First-principles data

r²SCAN run on RuCo₂NiAl₄ in P4/mmm (remark: doubtful; without LO-TO splitting) finished: highest zone-center phonon frequency = 428 cm-1
GGA-PBEsol run on CsCdCO₃H in P6̄m2 (remark: without LO-TO splitting) finished: highest zone-center phonon frequency = 1420 cm-1
MACE-MPA-0 (machine-learned potential) run on CaPt₂GaSi in P4/nmm (remark: without LO-TO splitting) finished: highest zone-center phonon frequency = 351 cm-1
GGA-PBEsol run on Ti₂NiLi₅ in I4/mmm (remark: without LO-TO splitting) finished: highest zone-center phonon frequency = 453 cm-1
GGA-PBEsol run on Li₃AgCl₄ in R3m (remark: without LO-TO splitting) finished: highest zone-center phonon frequency = 407 cm-1
rVV10 run on C6H8N2O2 in P21/c, at 3 GPa (remark: without LO-TO splitting) finished: highest zone-center phonon frequency = 3112 cm-1
rigid-ion Morse (force field) run on BaAl₂Ti₂O₈ in P3̄ (remark: without LO-TO splitting) finished: highest zone-center phonon frequency = 913 cm-1
PET-MAD-S 1.6 (machine-learned potential) run on PbSn₂ZnS₄ in P4mm (remark: without LO-TO splitting) finished: highest zone-center phonon frequency = 304 cm-1
GGA-PBEsol run on Ag5Ni3 in P2/m (remark: without LO-TO splitting) finished: highest zone-center phonon frequency = 253 cm-1
GGA-PBEsol run on USi₃ in Pm3̄m (remark: without LO-TO splitting) finished: highest zone-center phonon frequency = 326 cm-1
GGA-PBEsol run on Y₂MnNi₄Sb₃ in P4̄m2 (remark: without LO-TO splitting) finished: highest zone-center phonon frequency = 278 cm-1
GGA-PBEsol run on SrVF₆ in Fm3̄m (remark: without LO-TO splitting) finished: highest zone-center phonon frequency = 636 cm-1